crystal & case & functional & remark & quadrupole coupling eQVzz/h of ²⁷Al [MHz] & net spin on the atom (in its Voronoi cell) [electrons] \\
\hline
sapphire (Al$_2$O$_3$) & missing Al atom, charge +1, spin 1, about C1 symmetry, nucleus: Al with 6 O at 1.81 to 2.00 Å, 1.93 Å from the atom with the most spin & PBEsol on HSE06 geometries & the state is in doubt & 4.32 & -0.004 \\
AlN & aluminum–nitrogen divacancy, charge +1, spin 1/2, about C1 symmetry, nucleus: Al with 4 N at 1.88 to 1.90 Å, 4.62 Å from the atom with the most spin & DD-PBE0 on HSE06 geometries & - & 1.81 & 0.004 \\